First-principles data

Within PBEsol, TaVSe₅ [I4mm, no. 107] (P = 8 GPa) is found to have a volume of 22.0 Å³ per atom. Within PBEsol, Bi₂RuFeO₆ [C2/m, no. 12] is found to have a volume of 12.1 Å³ per atom.